Task: estimate the r2SCAN with HSE06 band edges result for an interstitial Ru atom in B-Ta2O5 in C2/c (remark: further charges may be stable).
Answer: 300 K emission peak width (FWHM) for capture of a CBM electron by the +3 charge state 0.59 eV